Calculated properties

r2SCAN+rVV10 predicts that ZnMe2 adsorbed on bare bixbyite In2O3(111) (undissociated, 0.56 molecules/nm²) (remark: at best metastable, as a reacted form is lower in r2SCAN+rVV10) has a sum of the net atomic Bader charges over the adsorbate of 0.00 e and an adsorption-induced vacuum level shift of 0.10 eV. r2SCAN gives the point defect N$_{i}$ in titanium aluminide [P4/mmm] (lowest-energy site, N coordinated by 2 Al and 4 Ti) (remark: run without spin, though r2SCAN would give the crystal moments; rough, from a coarse k-mesh) a relaxation volume of 3.3 Å3.